## Sr6CBi2 (space group Fm-3m)
DFT-HSE06 results
theoretical band gap: 0.16 eV

## Te2Se (space group P31)
r²SCAN+rVV10 results
theoretical band gap: 0.19 eV

## Mg3Si(BO3)2(CO3)2 (space group R-3)
DFT-HSE06 results
theoretical band gap: 6.80 eV

## Ca3Hf2O7 (space group Cmc21)
DFT-HSE06 results
theoretical band gap: 6.16 eV